Simulation summary

r2SCAN meta-GGA gives Ga4SiGe3P4 (space group Cm) a formation energy from the elements of -0.30 eV per atom. MS1 predicts that Ba$_2$LaTaO$_6$ (space group No. 148) has a formation energy from the elements of -3.23 eV per atom. vdW-DF-cx predicts that Ba$_2$SrPbSe$_4$ (space group No. 10) has a formation energy from the elements of -1.86 eV per atom. HSE06 hybrid DFT predicts that ScAu$_4$Sn (space group No. 216) has a formation energy from the elements of -0.26 eV per atom. DFT (PBEsol) gives AgSn2Sb (space group R-3m) a formation energy from the elements of 0.04 eV per atom. r2SCAN meta-GGA predicts that Rb5NaH6 (space group P-62m) has a formation energy from the elements of -0.21 eV per atom. DFT (PBEsol) predicts that CuSiAsO (space group No. 160) has a formation energy from the elements of -0.60 eV per atom. rMS-RPBEl predicts that YScPdCu (space group No. 38) (remark: doubtful: it includes the strain energy of another functional's geometry) has a formation energy from the elements of -0.57 eV per atom. DFT (PBEsol) gives Cu$_2$InN (space group No. 166) a formation energy from the elements of 0.50 eV per atom. r2SCAN meta-GGA gives MgPbSeS (space group No. 1) a formation energy from the elements of -1.07 eV per atom. HSE06 hybrid DFT gives Lu$_3$Ni$_2$O$_6$ (space group No. 139) (remark: doubtful: it includes the strain energy of another functional's geometry) a formation energy from the elements of -2.64 eV per atom. PET-OMAD-S+D3(BJ) (machine-learned potential) gives Ba$_3$Sr$_3$SSe$_3$Te$_2$ (space group No. 8) a formation energy from the elements of -1.99 eV per atom. SevenNet-0 (machine-learned potential) gives CdGeSe$_2$ (space group No. 123) a formation energy from the elements of -0.35 eV per atom. MACE-MPA-0 (machine-learned potential) gives MnCoNi$_3$ (space group No. 8) a formation energy from the elements of -0.02 eV per atom. PET-OMat-S+D3(BJ) (machine-learned potential) gives RbIrSe$_2$ (space group No. 166) a formation energy from the elements of -0.61 eV per atom. RPA@r2SCAN predicts that CsCdP (space group No. 187) has a formation energy from the elements of -0.43 eV per atom.